{"formula": "Ta4MoS10", "sg": "Cmcm", "xc": "r2SCAN+rVV10", "E_f [eV atom⁻¹]": -1.17}
{"formula": "Ag3BiTe4", "sg": "C2/m", "case": "neutral vacant Ag site", "xc": "r2SCAN+rVV10", "vacancy-induced Δμ_tot [μB]": 0.00}